When HfFeGa5 (P4/mmm) is calculated with HSE, the bulk modulus is 123 GPa.
We ran GGA-PBEsol on TaNbNi4Al6 (I4/mmm, tetragonal) and found that its bulk modulus is 169 GPa.
We ran GGA-PBEsol on NaScGeBr3Cl3 (P1, triclinic) and found that its bulk modulus is 19 GPa.
When ScZn3AlO6 (R3m, rhombohedral) is calculated with GGA-PBEsol, the bulk modulus is 169 GPa.
We ran GGA-PBEsol on TiCo5 (Cmmm) and found that its bulk modulus is 222 GPa.
We ran GGA-PBEsol on Rb2NaIrCl6 (Fm-3m) and found that its bulk modulus is 25 GPa.
When RbKCd2As2 (P4mm) is calculated with GGA-PBEsol, the bulk modulus is 27 GPa.
We ran GGA-PBEsol on Au3Cu2Ag (C2/m) and found that its bulk modulus is 161 GPa.
When SrNiZnGa (R3m, rhombohedral) is calculated with MACE-MPA-0 (machine-learned potential), the bulk modulus is 46 GPa.
When RbHCl2 (I4/mcm, tetragonal) is calculated with PET-OMat-S+D3(BJ) (machine-learned potential), the bulk modulus is 15 GPa.
When AgNi2InSb (P3m1) is calculated with GGA-PBEsol, the bulk modulus is 122 GPa.
When CdHg4Se5 (Imm2, orthorhombic) is calculated with GGA-PBEsol, the bulk modulus is 52 GPa.
When YCu4Al (F-43m) is calculated with GGA-PBEsol, the bulk modulus is 124 GPa.
When Ga3Al2N2As3 (I-4m2, tetragonal) is calculated with GGA-PBEsol, the bulk modulus is 99 GPa.
We ran PET-OMat-S (machine-learned potential) on NaCaLuH6 (P-6, hexagonal) and found that its bulk modulus is 51 GPa.
When MgZn4Te5 (I-4, tetragonal) is calculated with MACE-MPA-0 (machine-learned potential), the bulk modulus is 43 GPa.
When Zn4SeTe3 (Cmmm, orthorhombic) is calculated with PET-OMat-S (machine-learned potential), the bulk modulus is 51 GPa.
We ran GGA-PBEsol on Sr3CaSe4 (Cmmm) and found that its bulk modulus is 47 GPa.
We ran GGA-PBEsol on chalcopyrite BeSiAs2 and found that its bulk modulus is 82 GPa.
We ran PET-OMat-S (machine-learned potential) on Al6As5Sb (P-4m2, tetragonal) and found that its bulk modulus is 64 GPa.
When Al7P3As4 (R3m, rhombohedral) is calculated with GGA-PBEsol, the bulk modulus is 78 GPa.
When Sn2GeSi (P-4m2) is calculated with MACE-MPA-0 (machine-learned potential), the bulk modulus is 62 GPa.
When Ag2Al5 (C2/m) is calculated with EAM (force field), the bulk modulus is 98 GPa.
When BaSrCa2Bi2O (I4mm, tetragonal) is calculated with GGA-PBEsol, the bulk modulus is 41 GPa.